r2SCAN meta-GGA predicts that La$_{4}$O$_{4}$SSe$_{2}$ (Amm2) (for T = 600 K) has a median phonon MFP for thermal transport of 6.0 nm, a median v$_{g}$ of heat-carrying phonons of 2.2 km s⁻¹ and a median heat-carrier lifetime of 3.3 ps.